Computed values

With transition-state theory on rev-vdW-DF2//r2SCAN+rVV10, we obtain for the reaction O-H* + Hf(OiPr)4 → O-Hf(OiPr)3* + iPrOH (Hf(OiPr)4 = tetraisopropoxohafnium) at a full inhibitor layer of (dimethylamino)trimethylsilane (bound by SiMe3(NMe2) + H* → SiC3H9* + C2H7N; 2.5 per nm²), less one molecule per cell, on non-crystalline HfO2 with 6.7 surface OH groups per square nanometer (in-plane cell area 1.19 nm², pressure of the gas 10 Pa) (remark: not checked against measurements; one patch of a glass that a learned potential made; with estimated vibrations) a log10 of the rate constant of the reaction from the adsorbed state in s⁻¹ (250 °C) of 6.9.
With r2SCAN+rVV10, we obtain for MoO2Cl2 adsorbed on a full inhibitor layer of butylsilane (bound by SiH3(nBu) → SiC4H11* + ½ H2; 5.6 per nm²), less one molecule per cell, on clean TiN (100) facet (A = 1.78 nm² per cell) (remark: not checked against measurements; it binds more strongly between the inhibitors) a molecular adsorption energy (negative if bound) of -0.51 eV.